{"formula": "orthorhombic TaV (010) surface", "sg": "Cmmm", "xc": "r²SCAN+rVV10", "specific surface energy [J m-2]": 2.64}
{"formula": "tetragonal BaPt3", "sg": "I41/amd", "xc": "r2SCAN", "crystal density [g cm⁻³]": 13.51, "E_compound − E_competing phases [meV per atom]": 53, "cohesive energy E_c [eV/atom]": 5.43, "N(E_F) [per eV per atom]": 0.41}
{"formula": "zinc-doped AlSb containing 28 mol% GaSb, with a dopant concentration of 10^20.7 cm⁻³, after growth in 10^−1 bar of hydrogen at 700 °C and anion share 0.7 followed by annealing at 450 °C", "xc": "r²SCAN", "log₁₀(p/cm⁻³)": 20.70}
{"formula": "Si, doped with 10^18.61 cm⁻³ Al and 10^18.6 cm⁻³ Sb, grown at 400 °C with 10^−3.5 bar of hydrogen", "xc": "HSE (25% exact exchange in Si, 33% in Ge) defect energies in mass action", "log₁₀(p/cm⁻³)": 16.83, "log₁₀ of the solute saturation concentration in cm⁻³": 12.71, "chemical-potential supersaturation [eV]": 0.387}
{"formula": "ZrO2: monoclinic ZrO2 with 1 C added and 3 O removed, in charge state −1, structure dcf59b", "xc": "PBEsol", "net change in energy since the start [eV]": -0.37}
{"formula": "Li2MgO2", "sg": "P-3m1", "case": "F on O's site", "xc": "the study of a defect (r²SCAN, against HSE06's band edges)", "energy of formation of the defect with the Fermi energy at the gap centre, in the growth limit that favours it [eV]": 0.19}
{"formula": "nitrogen-doped Cu2O with a dopant concentration of 10^15.1 cm⁻³, grown at 700 °C and anion share 0", "xc": "r²SCAN", "remark": "in holes, at the solubility limit", "base-10 logarithm of the doping limit per cm³": 19.39}
{"formula": "tetragonal Cs2K2Pt2B", "sg": "I4/mmm", "xc": "r²SCAN+rVV10", "magnetic moment [μB/atom]": 0.00}
{"formula": "cubic U3Si (triuranium silicide)", "sg": "Pm-3m", "case": "(100) facet", "xc": "PBE", "specific surface energy [J m-2]": 1.98}
{"formula": "trigonal Rh2In2Sn", "sg": "P3m1", "xc": "r2SCAN", "enthalpy of formation [eV/atom]": -0.47}
{"formula": "wurtzite carborundum (10-10) surface", "xc": "HSE06, with the vacuum from r²SCAN", "HSE06 depth of the valence band maximum below the vacuum level [eV]": 6.13, "EA (HSE06) [eV]": 2.97, "expt.": "SiC (4H, P63mc): electron affinity 3.6 eV (300 K); SiC (cubic, F-43m): ionisation energy 7 eV (photoemission threshold)"}
{"formula": "tetragonal BaLa2CdO5", "sg": "I4/mcm", "xc": "r2SCAN", "magnetic moment [μB/atom]": 0.00}